Computed values

With MS-PBEl, we obtain for Zn2Hg2CdSe5 in R3m (+3.6% equibiaxial strain in (0001)) (remark: doubtful: the gap is so narrow that the bands may be crossed or inverted) a calculated bandgap energy of 0.12 eV.
With r²SCAN+rVV10, we obtain for InLiCs2F6 in P-3m1 (strained +2.25% in shear between [11-20] and [0001]) a calculated minimum direct band gap of 6.576 eV.
Calculations on Si4C3Ge in P-43m (-0.5% equibiaxial strain in (001)) with r2SCAN meta-GGA yield a V/N of 12.6 Å3/atom.
Calculations on CuAgF6 in R-3 (+1.2% equibiaxial strain in (11-20)) with HISS yield a lowest Γ-point phonon frequency excluding acoustic modes (imaginary reported as negative) of 112.4 1/cm.